{"compound": "BiScO4", "space_group": "C2/c", "method": "DFT (r2SCAN)", "electron effective mass [mₑ]": 0.39}
{"compound": "HfGeSe4", "space_group": "I41/a", "system": "uniaxial [100] strain of +2.4%, laterally clamped", "method": "DFT-PBEsol", "lowest ω_opt(Γ) (< 0 if imaginary) [cm-1]": 49.52}
{"compound": "SbInSe2Te", "space_group": "Cm", "method": "HSE12", "calculated direct gap Eg,dir [eV]": 0.484}
{"compound": "orthorhombic SiS2", "space_group": "Ibam", "system": "uniaxial strain ε = -2.25% along [010]", "method": "HSE06+D3(BJ)", "calculated direct gap Eg,dir [eV]": 4.209}
{"compound": "CoAgCuBr4", "space_group": "I-4", "system": "uniaxial strain ε = -1.5% along [110]", "method": "DFT (LDA)", "maximum spin magnetic moment on a single atom [μB]": 2.379}
{"compound": "Ca3Pb6BiSb2", "space_group": "C2/m", "method": "DFT (r2SCAN)", "calculated energy gap [eV]": 0.00}
{"compound": "VCsN2", "space_group": "Fd-3m", "method": "PBEsol+SOC", "highest phonon frequency at q = 0 for the cell used in the calculation [cm-1]": 1036}
{"compound": "BaSr2As2", "space_group": "P-3m1", "method": "WC", "remark": "doubtful: the cell and its end members may not have kept one structure", "ΔE_mix vs. P-3m1 Sr3As2 and P-3m1 Ba3As2 [meV/atom]": -25.44}